Simulation summary

- Au4Sn2Bi3 [C2/m]: r²SCAN+rVV10 real dielectric function ε1(633 nm) -28, ε2 at 633 nm 22